Simulation summary

compound  symmetry  method  result
LaNi4Zn  F-43m  r2SCAN  volume 14 Å³ per atom
Pd2CuAg5  I4mm  HSE06  calculated band gap 0.0 eV